non-crystalline InGaZnO4, In atom (bonded to 5 O at 2.04 to 2.33 Å), quenched structure 3, no defects by HSE06 on r²SCAN geometries (remark: such values missed their lab check, which had only other elements; a learned potential made the glass; the sign means little, as η is near 1) => ¹¹⁵In NMR quadrupolar coupling parameter C_Q 247 MHz